Calculated properties

Within GGA-PBEsol, tetragonal YCu₂Ga₂ (I4/mmm) is found to have a resistivity at 300 K of 13.2 μΩ cm. cubic NbTiMo₂ (F4̄3m) was studied in r²SCAN, where its density of states within about 0.2 eV of the Fermi level equals 1.061 states/eV per atom, its mean Fermi velocity equals 5.247 10⁵ m/s, its Drude plasma energy (mean over directions) equals 7.549 eV and its resistivity times mean free path, ρλ (mean over directions) equals 5.303 10⁻¹⁶ Ω m².